At the r2SCAN with independent particles and HSE06's gap, where absorption reaches 1 per μm level, Hg2PtI6 (P-1, no. 2) (gap: HSE06, wavelength: 589, thickness: 500) (remark: by direct transitions alone, 0.37 eV above the indirect gap) shows an absorption onset (α = 1 μm⁻¹) of 2.41 eV.
At the r2SCAN+U level, RbMo2F7 (Fm-3m, no. 225) shows a maximum magnetic moment on an individual atom of 1.76 Bohr magnetons, a spontaneous magnetization of 0.00 T and an energy advantage of parallel spin alignment over the best alternative arrangement of -90 meV per magnetic atom.
At the r2SCAN+rVV10 with independent particles and HSE06's gap, at long wavelengths level, TlCa2TaO6 (P2_1/c, no. 14) (gap: HSE06, wavelength: 589, thickness: 500) shows an index of refraction n(λ → ∞) at the independent-particle level of 2.10 and a Δn(ω→0) in the IPA of 0.034.
According to r2SCAN linear response, cobalt dioxide (I-42d, no. 122) has a Curie-Weiss temperature from linear response of -2169 K.
According to r2SCAN+U, TmCrO4 (I41/amd) has a heat of formation of -2.83 eV/atom.
At the HSE06 hybrid DFT level, RbCaSb (P4/nmm, no. 129) shows a V/N of 41.3 Å3/atom.
According to r2SCAN+rVV10, Th3SbN3F3 (R3m) has a computed bandgap of 0.73 eV.
According to r2SCAN meta-GGA, Sm2MoSiO8 (I-4, no. 82) (remark: 4f moments left out) has a magnetic moment per atom of 0.00 μB per atom.
At the GGA-PBE level, MgTi2H6 (P-3m1, no. 164) shows a bulk modulus K of 109 GPa.
According to r2SCAN meta-GGA, Y2Pt3Zn (P21/m) has a ρ of 11.75 g/cm³, an energy relative to the most stable decomposition products of 42 meV atom⁻¹, a crystal binding energy relative to isolated atoms of 5.57 eV/atom and a density of states at the Fermi level of 0.46 per eV per atom.
At the r2SCAN meta-GGA level, Zn4GaAsS4 (I-4, no. 82) shows a computed bandgap of 1.93 eV.
At the r2SCAN+U level, SrFe2O4 (Ima2, no. 46) shows a ρ of 4.37 g/cm³.